Computed values

CH3CHCH2* → CH3CHCH* + H* on the Si-terminated (10-11) surface of hexagonal MoSi2
functional: RPBE//rev-vdW-DF2
remark: not checked against measurements
reaction energy at infinite separation of the adsorbed species: 0.39 eV